{"formula": "PbPtTe", "sg": "P213", "xc": "DFT-r2SCAN", "magnetization M [μB/atom]": 0.0}
{"formula": "MgNiGe (magnesium nickel germanide)", "sg": "Pnma, no. 62", "xc": "DFT-r2SCAN", "magnetization M [μB/atom]": 0.0}
{"formula": "Pr2GeAs", "sg": "Cmcm, no. 63", "xc": "vdW-DF-cx", "remark": "4f moments left out", "magnetization M [μB/atom]": 0.0}
{"formula": "YCoGa3Ge (yttrium cobalt gallium germanide)", "sg": "I4mm, no. 107", "xc": "DFT-r2SCAN", "magnetization M [μB/atom]": 0.0}
{"formula": "SrCaZn intermetallic", "sg": "Pnma, no. 62", "xc": "DFT-r2SCAN", "magnetization M [μB/atom]": 0.0}
{"formula": "ordered Mg0.6Hg0.4Se", "sg": "C2, no. 5", "xc": "r2SCAN+rVV10", "magnetization M [μB/atom]": 0.0}
{"formula": "La7GeP5", "sg": "Cmcm, no. 63", "xc": "r2SCAN+rVV10", "remark": "the magnetic order is undecided", "magnetization M [μB/atom]": 0.1}
{"formula": "double perovskite Sc2MnNiO6", "xc": "DFT-r2SCAN", "remark": "the magnetic order is undecided", "magnetization M [μB/atom]": 0.1}
{"formula": "4H-RhBaO3", "xc": "DFT-r2SCAN", "magnetization M [μB/atom]": 0.2}
{"formula": "epsilon-ZnO2H2", "xc": "DFT-r2SCAN", "magnetization M [μB/atom]": 0.0}
{"formula": "W5Al intermetallic", "sg": "Cmmm, no. 65", "xc": "revTPSS", "magnetization M [μB/atom]": 0.0}
{"formula": "Rh3Te8 (rhodium telluride)", "sg": "R-3, no. 148", "xc": "DFT-r2SCAN", "magnetization M [μB/atom]": 0.0}